Simulation summary

| Compound | Space group | Case | Method | Remark | Substitution energy [eV] |
|---|---|---|---|---|---|
| orthorhombic HfCuGaAl | Pmmm | Au<sub>Ga</sub> defect, 1 of 8 replaced | N12 | doubtful: it includes the strain energy of another functional's geometry | 0.64 |
| cubic Zr<sub>3</sub>Zn<sub>3</sub>N | Fd-3m | Al<sub>Zn</sub> defect (12-fold site), 1 of 12 replaced | DFT-r2SCAN | - | -0.44 |
| D019 trititanium aluminide | - | Ge<sub>Ti</sub> defect, 1 of 18 replaced | rev-vdW-DF2 | doubtful: it includes the strain energy of another functional's geometry | -0.41 |
| orthorhombic InAl<sub>3</sub>P<sub>3</sub>As | Pmm2 | Ge<sub>P</sub> defect (site 3 of 3), 1 of 12 replaced | PET-OMAD-S (machine-learned potential) | - | 1.97 |